Task: estimate the transition-state theory on rev-vdW-DF2//r²SCAN+rVV10 (no better than guessing on published processes) result for the initial uptake of tricarbonyl(trimethylenemethane)ruthenium after the inhibitor pyridine (100 Pa; a full layer wherever it stays) on clean Mo(110) vs. amorphous SiO$_2$ with 4.1 OH/nm² (precursor at 10 Pa) (remark: this method missed its lab check on sticking probabilities; first steps on ideal surfaces, not a film's selectivity; one patch of a glass that a learned potential made; the limits are for a further step that takes 1 s or no time; the reference surface relaxed to a lower form; the slab has a lower form; this approach missed its lab check on selectivity; uptake on Mo(110) may be too high).
Answer: lower limit of log10 of the uptake rate on Mo(110) over that on SiO2 (250 °C) -17.1, lower limit of log10 of the uptake rate on Mo(110) over that on SiO2 (350 °C) -14.5, upper limit of log10 of the uptake rate on Mo(110) over that on SiO2 (250 °C) -14.7 and upper limit of log10 of the uptake rate on Mo(110) over that on SiO2 (350 °C) -10.5